First-principles data

| Formula | Symmetry | Theory | Optical reflectivity R at 450 nm [%] | Optical reflectivity R at 550 nm [%] | Optical reflectivity R at 633 nm [%] | Optical reflectivity R at 650 nm [%] |
|---|---|---|---|---|---|---|
| ZrPd$_{4}$Zn$_{3}$ | R$\bar{3}$m | r²SCAN | 47 | 48 | 48 | 49 |